DFT results

Ne/graphene (single atom, free-standing sheet, C₆-ring vacancy with its 6 edge atoms replaced by O) (activated complex for permeation) was studied in r²SCAN+rVV10, where its highest harmonic normal-mode frequency of the guest with all host atoms fixed equals 120 cm⁻¹.
Within r²SCAN+rVV10, one H2S molecule on free-standing nanoporous graphene (one C6 ring removed, 6 pore-edge C atoms replaced by O) (activated complex for permeation) is found to have a highest harmonic normal-mode frequency of the guest with all host atoms fixed of 2869 cm⁻¹, a 2nd highest harmonic wavenumber of the guest with the sheet frozen of 2849 cm⁻¹, a 3rd highest harmonic vibrational frequency of the guest (sheet fixed) of 1220 cm⁻¹, a 4th highest harmonic frequency from the guest-only partial Hessian of 369 cm⁻¹, a 5th highest harmonic frequency from the guest-only partial Hessian of 299 cm⁻¹ and a 6th highest harmonic frequency from the guest-only partial Hessian of 205 cm⁻¹.
one krypton atom on suspended defect-free graphene (activated complex for permeation) was studied in r²SCAN+rVV10 (remark: bonds of the sheet break open), where its highest harmonic normal-mode frequency of the guest with all host atoms fixed equals 313 cm⁻¹ and its 2nd highest harmonic wavenumber of the guest with the sheet frozen equals 193 cm⁻¹.
one NH3 molecule on free-standing monolayer h-BN with a triangular nine-atom hole (six B and three N) whose 9 rim atoms each carry one H (activated complex for permeation) was studied in r²SCAN+rVV10, where its 7th highest harmonic frequency from the guest-only partial Hessian equals 327 cm⁻¹, its 8th highest harmonic frequency from the guest-only partial Hessian equals 209 cm⁻¹, its 9th highest harmonic frequency from the guest-only partial Hessian equals 155 cm⁻¹, its 10th highest harmonic frequency from the guest-only partial Hessian equals 126 cm⁻¹ and its ν_imag along the path (sheet atoms frozen) equals 133 cm⁻¹.